rhombohedral ZnHg4Te5 (#160); r²SCAN+rVV10; volumetric mass density: 7.49 g/cm^3; energy relative to the most stable decomposition products: 14 meV/atom; cohesive energy (E_coh): 1.94 eV/atom; density of states at the Fermi level: 0.00 per eV per atom
Pd7SbAs2 (I4/mmm); DFT-r2SCAN; volumetric mass density: 10.19 g/cm^3; energy relative to the most stable decomposition products: 20 meV/atom; cohesive energy (E_coh): 4.08 eV/atom; density of states at the Fermi level: 0.51 per eV per atom
monoclinic Ir16Y7AsO48 (#8); DFT-r2SCAN; volumetric mass density: 8.48 g/cm^3; energy relative to the most stable decomposition products: 126 meV/atom; cohesive energy (E_coh): 5.46 eV/atom
CuMg4O5 (C2); r²SCAN+U; volumetric mass density: 4.27 g/cm^3; energy relative to the most stable decomposition products: 20 meV/atom
tetragonal Mg12O11 (#123); DFT-r2SCAN; volumetric mass density: 3.45 g/cm^3; energy relative to the most stable decomposition products: 49 meV/atom; cohesive energy (E_coh): 5.05 eV/atom; density of states at the Fermi level: 0.02 per eV per atom
trigonal MgBa2TeO6 (#164); DFT-r2SCAN; volumetric mass density: 6.28 g/cm^3; energy relative to the most stable decomposition products: 9 meV/atom; cohesive energy (E_coh): 5.02 eV/atom
double perovskite TaGaCa2O6; DFT-r2SCAN; volumetric mass density: 6.18 g/cm^3; energy relative to the most stable decomposition products: -18 meV/atom; cohesive energy (E_coh): 6.25 eV/atom
rhombohedral GaZn3Co12N3 (#166); DFT-r2SCAN; volumetric mass density: 8.42 g/cm^3; energy relative to the most stable decomposition products: 94 meV/atom; cohesive energy (E_coh): 4.13 eV/atom; density of states at the Fermi level: 0.46 per eV per atom
hexagonal Zr2Sc5Pb2N6 (#194); r²SCAN+rVV10; volumetric mass density: 7.03 g/cm^3; energy relative to the most stable decomposition products: 55 meV/atom; cohesive energy (E_coh): 6.33 eV/atom
Sc23Ga7Sn2O48 (P1); DFT-HSE06; volumetric mass density: 4.54 g/cm^3
AgMg11Ni12O24 (Cm); r²SCAN+U; volumetric mass density: 5.41 g/cm^3
tetragonal Au2Sc (#139); DFT-r2SCAN; volumetric mass density: 13.27 g/cm^3; cohesive energy (E_coh): 4.50 eV/atom; density of states at the Fermi level: 0.34 per eV per atom